Computed values

r2SCAN gives germanium-site technetium (Tc_Ge) in rutile germanium dioxide (space group P42/mnm) (net spin 1 μB at charge +2 and 2 μB at charge +1) (remark: such values missed their lab check) a Franck–Condon energy EFC in final charge state +2, from the ground-state geometry of initial charge state +1 of 0.65 eV, a dimensionless Huang–Rhys coupling constant S for the defect relaxing in charge state +2 from its charge +1 geometry of 8.5, a ħΩ (charge +2, +2/+1 configuration coordinate) of 66 meV, a Franck–Condon energy EFC in final charge state +1, from the ground-state geometry of initial charge state +2 of 0.69 eV, a dimensionless Huang–Rhys coupling constant S for the defect relaxing in charge state +1 from its charge +2 geometry of 8.9 and a ħΩ (charge +1, +2/+1 configuration coordinate) of 69 meV.
PBEsol ΔSCF on r2SCAN+rVV10 geometries gives a C atom (in a molecule with no bond to the surface; bonded to 2 H, N and C) of intact adsorbed (3-aminopropyl)triethoxysilane on hydroxylated α-Al2O3(0001) (15.3 bridging OH/nm²) (coverage 0.73 per nm²) (remark: not checked against measurements) a core-level C 1s binding-energy shift (relative to C bonded to 2 H, N and C in gaseous APTES) of -0.31 eV.
DD-RSH-CAM gives a molybdenum interstitial (Mo_i) in rhombohedral perovskite lanthanum aluminate (remark: a lower state may be missing; the guest may have taken a host atom's site; this method missed its lab check) a q_max (stable charge states) of 6 e.
HSE06 on r2SCAN geometries gives the recoil ejection of HfCl from the surface of rearranged form of bare monoclinic HfO2(001), then modified (added HCl: 5.7 per nm²) (kick along the outward normal to the group HfCl as a whole, which has 5 Hf-O and 1 Hf-Cl bonds to the surface and whose Hf lies 2.21 Å below the highest atom, 1.06 nm² cell at 0 K) (remark: not checked against measurements) an energy to remove a neutral HfCl fragment to infinity without any relaxation of 20.51 eV.